Calculated properties

r²SCAN run on MgLi₄N₂ (space group P6₃mc) finished: formation energy = -0.57 eV/atom
HSE06 run on TiIn₂O₅ (space group Cmcm) finished: formation energy = -2.17 eV/atom
PBEsol run on ordered Rb₀.₅Na₀.₅HoO₂ (space group P6̄m2) finished: formation energy = -2.77 eV/atom
PBE0 run on LiBa₇Ca₈O₃₂ (space group P1) finished: formation energy = -1.85 eV/atom
r²SCAN run on Ta₃Au₂C₂H₂ (space group R3̄m) finished: formation energy = -0.27 eV/atom
r²SCAN run on Pt₃Co₄Mn (space group R3̄m) finished: formation energy = -0.16 eV/atom
r2SCAN+rVV10 run on Ga₄Mg₂O₂S₅Cl₂ (space group P3̄m1) finished: formation energy = -1.47 eV/atom
r²SCAN run on ordered Mg₀.₆Cd₀.₄S (space group I4̄m2) finished: formation energy = -1.31 eV/atom
r²SCAN run on CaOs2Si2 (space group I4/mmm) finished: formation energy = -0.59 eV/atom
r²SCAN run on Nb₃TiO₄ (space group I4/mmm) finished: formation energy = -2.37 eV/atom
r²SCAN run on In₂Pd₃ (space group P3̄m1) finished: formation energy = -0.43 eV/atom
r2SCAN+rVV10 run on UBaO₄ (space group Pbcm) finished: formation energy = -3.48 eV/atom [lab value: formation enthalpy = -1997.1 kJ/mol]
HSE06 run on AlInO₃ (space group C2/m) finished: formation energy = -2.36 eV/atom
r2SCANh run on Mg24PN15 (space group R-3) finished: formation energy = -0.88 eV/atom
r²SCAN run on Hf₂La₂O₅S₂ (space group I4/mmm) finished: formation energy = -3.45 eV/atom
r²SCAN run on Pb₂Pd₅Hf (space group I4/mmm) finished: formation energy = -0.52 eV/atom
r²SCAN run on Au₂Y₂TbAs₄ (space group C2/m) finished: formation energy = -1.14 eV/atom
r2SCAN+rVV10 run on In₂₃CmAs₈Se₂₄ (space group Cm) finished: formation energy = -0.60 eV/atom
r²SCAN run on BaHo₃(OH)₁₀F·H₂O (space group P1) finished: formation energy = -2.06 eV/atom
r²SCAN run on Ac3BiSe3 (space group R3c) finished: formation energy = -2.04 eV/atom
r2SCAN+rVV10 run on NbTiAg₂Se₄ (space group Cm) finished: formation energy = -0.76 eV/atom
r²SCAN run on ZnAg₂Si₄H₃I₃ (space group P1̄) finished: formation energy = -0.12 eV/atom
r²SCAN run on Sn₃Ti₄CaO₁₂ (space group P4mm) finished: formation energy = -2.71 eV/atom
r2SCAN+rVV10 run on ThGaBaN₃ (space group C2/c) finished: formation energy = -1.24 eV/atom
r²SCAN run on Sn₃In₄O₁₂ (space group P1̄) finished: formation energy = -1.82 eV/atom
r2SCAN+rVV10 run on Ti₈Na₈S₃₁ (space group P1) finished: formation energy = -1.15 eV/atom
r²SCAN run on Zr₂Al₃Nd₁₂N₁₂ (space group P3̄m1) finished: formation energy = -1.41 eV/atom
r²SCAN run on PbLi₂O₂ (space group I4/mmm) finished: formation energy = -1.51 eV/atom
r²SCAN run on Re₂Nb₃TiB₄ (space group Amm2) finished: formation energy = -0.79 eV/atom
r2SCAN+rVV10 run on Sr₃Si₂As₄ (space group C2/c) finished: formation energy = -1.01 eV/atom
r2SCANh run on LaAl2N3 (space group Cmc21) finished: formation energy = -1.59 eV/atom
r²SCAN run on PdTa₁₁ (space group Cmmm) finished: formation energy = -0.06 eV/atom